Calculated properties

Calculations on KYSiS4 [P21, No. 4] with DFT-r2SCAN yield a K root mean square displacement (1D RMSD) at 298 K of 0.172 angstrom, an Y root mean square displacement (1D RMSD) at 298 K of 0.105 angstrom, a Si root mean square displacement (1D RMSD) at 298 K of 0.102 angstrom and a S root mean square displacement (1D RMSD) at 298 K of 0.115 angstrom.

Calculations on BaSrNF [R3m, No. 160] with DFT-r2SCAN yield a Ba root mean square displacement (1D RMSD) at 298 K of 0.098 angstrom, a Sr root mean square displacement (1D RMSD) at 298 K of 0.097 angstrom, a N root mean square displacement (1D RMSD) at 298 K of 0.106 angstrom and a F root mean square displacement (1D RMSD) at 298 K of 0.141 angstrom.

Calculations on Na5Hf2F13 [C2/m] with DFT-r2SCAN yield a Na root mean square displacement (1D RMSD) at 298 K of 0.125 angstrom, a Hf root mean square displacement (1D RMSD) at 298 K of 0.085 angstrom and a F root mean square displacement (1D RMSD) at 298 K of 0.129 angstrom.

Calculations on MnIn2Cr2S6 [C2/m, No. 12] with DFT-r2SCAN yield a Mn root mean square displacement (1D RMSD) at 298 K of 0.103 angstrom, an In root mean square displacement (1D RMSD) at 298 K of 0.096 angstrom, a Cr root mean square displacement (1D RMSD) at 298 K of 0.082 angstrom and a S root mean square displacement (1D RMSD) at 298 K of 0.090 angstrom.

With DFT-r2SCAN, we obtain for Ge3N4 [I-43d] a Ge root mean square displacement (1D RMSD) at 298 K of 0.054 angstrom and a N root mean square displacement (1D RMSD) at 298 K of 0.067 angstrom.

With DFT-r2SCAN, we obtain for Bi(SeO3)Cl [P212121, No. 19] a Bi root mean square displacement (1D RMSD) at 298 K of 0.107 angstrom, a Se root mean square displacement (1D RMSD) at 298 K of 0.109 angstrom, a Cl root mean square displacement (1D RMSD) at 298 K of 0.136 angstrom and an O root mean square displacement (1D RMSD) at 298 K of 0.131 angstrom.

Calculations on SrGe4O9 [P321, No. 150] with DFT-r2SCAN yield a Sr root mean square displacement (1D RMSD) at 298 K of 0.122 angstrom, a Ge root mean square displacement (1D RMSD) at 298 K of 0.071 angstrom and an O root mean square displacement (1D RMSD) at 298 K of 0.092 angstrom.

Calculations on KNa3WO5 [C2/m, No. 12] with DFT-r2SCAN yield a K root mean square displacement (1D RMSD) at 298 K of 0.125 angstrom, a Na root mean square displacement (1D RMSD) at 298 K of 0.116 angstrom, a W root mean square displacement (1D RMSD) at 298 K of 0.079 angstrom and an O root mean square displacement (1D RMSD) at 298 K of 0.105 angstrom.

With DFT-r2SCAN, we obtain for YIrSi [Pnma, No. 62] an Y root mean square displacement (1D RMSD) at 298 K of 0.070 angstrom, an Ir root mean square displacement (1D RMSD) at 298 K of 0.066 angstrom and a Si root mean square displacement (1D RMSD) at 298 K of 0.073 angstrom.

Calculations on antifluorite Ir2P with DFT-r2SCAN yield an Ir root mean square displacement (1D RMSD) at 298 K of 0.062 angstrom and a P root mean square displacement (1D RMSD) at 298 K of 0.061 angstrom.

With DFT-r2SCAN, we obtain for BaLaAlO4 [P212121] a Ba root mean square displacement (1D RMSD) at 298 K of 0.085 angstrom, a La root mean square displacement (1D RMSD) at 298 K of 0.070 angstrom, an Al root mean square displacement (1D RMSD) at 298 K of 0.067 angstrom and an O root mean square displacement (1D RMSD) at 298 K of 0.096 angstrom.

With r2SCAN+U, we obtain for Li2VF6 [P42/mnm] a Li root mean square displacement (1D RMSD) at 298 K of 0.127 angstrom, a V root mean square displacement (1D RMSD) at 298 K of 0.079 angstrom and a F root mean square displacement (1D RMSD) at 298 K of 0.109 angstrom.

Calculations on AgCoPdO4 [Imma, No. 74] with r2SCAN+U yield an Ag root mean square displacement (1D RMSD) at 298 K of 0.092 angstrom, a Co root mean square displacement (1D RMSD) at 298 K of 0.060 angstrom, a Pd root mean square displacement (1D RMSD) at 298 K of 0.060 angstrom and an O root mean square displacement (1D RMSD) at 298 K of 0.074 angstrom.

With DFT-r2SCAN, we obtain for Ca2WN3 [P-1, No. 2] a Ca root mean square displacement (1D RMSD) at 298 K of 0.093 angstrom, a W root mean square displacement (1D RMSD) at 298 K of 0.069 angstrom and a N root mean square displacement (1D RMSD) at 298 K of 0.103 angstrom.

With DFT-r2SCAN, we obtain for TmN [Fm-3m, No. 225] a Tm root mean square displacement (1D RMSD) at 298 K of 0.056 angstrom and a N root mean square displacement (1D RMSD) at 298 K of 0.066 angstrom.

With DFT-r2SCAN, we obtain for CaMoO4 [I41/amd] a Ca root mean square displacement (1D RMSD) at 298 K of 0.093 angstrom, a Mo root mean square displacement (1D RMSD) at 298 K of 0.083 angstrom and an O root mean square displacement (1D RMSD) at 298 K of 0.123 angstrom.

Calculations on YCo2B2 [I4/mmm, No. 139] with DFT-r2SCAN yield an Y root mean square displacement (1D RMSD) at 298 K of 0.066 angstrom, a Co root mean square displacement (1D RMSD) at 298 K of 0.055 angstrom and a B root mean square displacement (1D RMSD) at 298 K of 0.072 angstrom.

With r2SCAN+rVV10, we obtain for zinc-blende MgSe [F-43m] a Mg root mean square displacement (1D RMSD) at 298 K of 0.123 angstrom and a Se root mean square displacement (1D RMSD) at 298 K of 0.115 angstrom.

Calculations on Sr2Sn [Pnma, No. 62] with DFT-r2SCAN yield a Sr root mean square displacement (1D RMSD) at 298 K of 0.132 angstrom and a Sn root mean square displacement (1D RMSD) at 298 K of 0.121 angstrom.

Calculations on Rb4PbBr6 [R-3c, No. 167] with r2SCAN+rVV10 yield a Rb root mean square displacement (1D RMSD) at 298 K of 0.179 angstrom, a Pb root mean square displacement (1D RMSD) at 298 K of 0.138 angstrom and a Br root mean square displacement (1D RMSD) at 298 K of 0.172 angstrom.

Calculations on MnGeO4 [Cmmm] with r2SCAN+U yield a Mn root mean square displacement (1D RMSD) at 298 K of 0.047 angstrom, a Ge root mean square displacement (1D RMSD) at 298 K of 0.050 angstrom and an O root mean square displacement (1D RMSD) at 298 K of 0.063 angstrom.

Calculations on Ba4HfO6 [R-3c, No. 167] with DFT-r2SCAN yield a Ba root mean square displacement (1D RMSD) at 298 K of 0.096 angstrom, a Hf root mean square displacement (1D RMSD) at 298 K of 0.070 angstrom and an O root mean square displacement (1D RMSD) at 298 K of 0.099 angstrom.

With DFT-r2SCAN, we obtain for PdSeO4 [C2/c, No. 15] a Pd root mean square displacement (1D RMSD) at 298 K of 0.108 angstrom, a Se root mean square displacement (1D RMSD) at 298 K of 0.105 angstrom and an O root mean square displacement (1D RMSD) at 298 K of 0.137 angstrom.

With r2SCAN+U, we obtain for Sr6YMn(BO3)6 [P-1, No. 2] a Sr root mean square displacement (1D RMSD) at 298 K of 0.085 angstrom, an Y root mean square displacement (1D RMSD) at 298 K of 0.074 angstrom, a Mn root mean square displacement (1D RMSD) at 298 K of 0.069 angstrom, a B root mean square displacement (1D RMSD) at 298 K of 0.078 angstrom and an O root mean square displacement (1D RMSD) at 298 K of 0.093 angstrom.